With GGA-PBEsol, we obtain for Cu12Al3Sn [P-6m2] (remark: doubtful) an alloy formation enthalpy from the P63/mmc parent compounds Cu3Sn and Cu3Al of 13.86 meV atom⁻¹.